Calculated properties

When the band of the scissor of CH2 bonded to two C (one mode per cell) at the reacting site after the step O-H* + Ru(EtCp)(dmpd) → O-Ru(EtCp)* + Hdmpd (dmpd = 2,4-dimethylpentadienyl) on α-cristobalite SiO2(101) with 4.9 single silanols per nm² (1.6 nm² cell) is calculated with r²SCAN+rVV10 (remark: such values missed their lab check in r2SCAN+rVV10; the product may have lower forms), the wave number (harmonic) is 1458 1/cm.

When the reaction Ru(hfac)2* → Ru(hfac)* + hfac* on Ru(0001) (hfac: hexafluoroacetylacetonate) is calculated with RPBE//rev-vdW-DF2 (remark: this method puts whole depositions too far uphill), the ΔrE for separately adsorbed species is 0.13 eV.